First-principles data

* Sc6In4AlGa [I4/mmm]: DFT (r2SCAN) density ρ 5.410 g/cm3, average nearest-neighbour interatomic distance 3.036 Å, unit-cell edge length a 4.470 Å, unit-cell parameter c 25.36 Å, Al–neighbour distance averaged over the 12 closest atoms 3.018 Å, Ga–neighbour distance averaged over the 12 closest atoms 3.018 Å
* CaAl<sub>2</sub>La [Fm-3m, no. 225]: DFT-PBEsol density ρ 3.781 g/cm3, average nearest-neighbour interatomic distance 3.215 Å, unit-cell edge length a 7.424 Å, average Al-site bond length (8 nearest neighbors) 3.215 Å
* BaAsO<sub>3</sub> [Fm-3m, no. 225]: hybrid DFT (HSE06) density ρ 6.684 g/cm3, average nearest-neighbour interatomic distance 2.095 Å, unit-cell edge length a 8.027 Å, As–neighbour distance averaged over the 6 closest atoms 2.007 Å
* CdMnTe<sub>2</sub> [Pmm2, no. 25]: DFT (r2SCAN) (remark: not the ground state) density ρ 5.211 g/cm3, average nearest-neighbour interatomic distance 2.781 Å, unit-cell edge length a 4.576 Å, unit cell dimension b 4.576 Å, unit-cell parameter c 19.29 Å, average Mn-site bond length (4 nearest neighbors) 2.757 Å
* HfPtS<sub>3</sub>Se [P3m1, no. 156]: r2SCAN+D3(BJ) density ρ 7.092 g/cm3, average nearest-neighbour interatomic distance 2.487 Å, Hf–neighbour distance averaged over the 6 closest atoms 2.539 Å
* ordered Mn<sub>3</sub>In<sub>0.5</sub>Ga<sub>0.5</sub>C [Fm-3m, no. 225], +1% uniaxial strain along [001]: DFT (r2SCAN) density ρ 6.811 g/cm3, average nearest-neighbour interatomic distance 2.180 Å, shortest C–X distance (X in the first shell) 2.009 Å, longest C bond length in the first coordination shell 2.033 Å, mean transverse strain ε<sub>trans</sub> -0.186 %
* BiCuO<sub>2</sub> [P6<sub>3</sub>/mmc, no. 194]: DFT (r2SCAN) density ρ 7.348 g/cm3, average nearest-neighbour interatomic distance 1.951 Å, unit-cell edge length a 3.720 Å, unit-cell parameter c 11.48 Å, average Bi-site bond length (6 nearest neighbors) 2.399 Å
* Ga<sub>2</sub>GeS [I-42d, no. 122]: DFT (r2SCAN) density ρ 4.593 g/cm3, average nearest-neighbour interatomic distance 2.420 Å, unit-cell edge length a 5.582 Å, unit-cell parameter c 11.33 Å, average Ga-site bond length (4 nearest neighbors) 2.429 Å
* Ga<sub>2</sub>Y<sub>3</sub>N<sub>5</sub> [R3m, no. 160]: DFT (r2SCAN) density ρ 5.095 g/cm3, average nearest-neighbour interatomic distance 2.076 Å, unit-cell edge length a 3.520 Å, unit-cell parameter c 43.38 Å, average Y-site bond length (4 nearest neighbors) 2.224 Å
* Y<sub>2</sub>W<sub>2</sub>Se<sub>9</sub> [P-1, no. 2]: DFT-PBEsol density ρ 6.544 g/cm3, average nearest-neighbour interatomic distance 2.477 Å, unit-cell edge length a 8.434 Å, unit cell dimension b 8.787 Å, unit-cell parameter c 9.075 Å, average distance from the Se site to its first coordination shell 2.478 Å
* Mg<sub>2</sub>Hg<sub>4</sub>Se<sub>3</sub>S<sub>3</sub> [P1, no. 1]: hybrid DFT (HSE06) density ρ 6.186 g/cm3, average nearest-neighbour interatomic distance 2.528 Å, unit-cell edge length a 7.288 Å, unit cell dimension b 7.289 Å, unit-cell parameter c 7.299 Å, S–neighbour distance averaged over the 4 closest atoms 2.530 Å
* SrGeO<sub>2</sub> [Pmmn, no. 59]: DFT (r2SCAN) density ρ 4.103 g/cm3, average nearest-neighbour interatomic distance 1.956 Å, unit-cell edge length a 3.780 Å, unit cell dimension b 5.972 Å, unit-cell parameter c 6.894 Å, average Ge-site bond length (2 nearest neighbors) 1.768 Å
* Ti<sub>3</sub>MoGe<sub>2</sub> [P4/mmm, no. 123]: DFT (r2SCAN) density ρ 6.763 g/cm3, average nearest-neighbour interatomic distance 2.715 Å, unit-cell edge length a 3.330 Å, unit-cell parameter c 8.522 Å, average Ge-site bond length (14 nearest neighbors) 2.930 Å
* ZnSnSb<sub>2</sub> [R3m, no. 160]: DFT (r2SCAN) density ρ 5.636 g/cm3, average nearest-neighbour interatomic distance 2.699 Å, unit-cell edge length a 4.465 Å, unit-cell parameter c 21.89 Å, average Sb-site bond length (4 nearest neighbors) 2.755 Å [observed: ZnSnSb2 (phase not stated): density 5.67 g/cm³ (298 K, X-ray)]
* Sc<sub>6</sub>Ir<sub>3</sub>Ni<sub>2</sub>Pd [Cmmm, no. 65]: DFT (r2SCAN) density ρ 8.979 g/cm3, average nearest-neighbour interatomic distance 2.748 Å, unit-cell edge length a 4.508 Å, unit cell dimension b 13.52 Å, unit-cell parameter c 6.497 Å, Pd–neighbour distance averaged over the 14 closest atoms 2.972 Å
* LaPt<sub>4</sub>Zn [Cmmm, no. 65]: DFT (r2SCAN) density ρ 14.90 g/cm3, average nearest-neighbour interatomic distance 2.703 Å, unit-cell edge length a 5.531 Å, unit cell dimension b 8.954 Å, unit-cell parameter c 4.431 Å, average distance from the Pt site to its first coordination shell 2.821 Å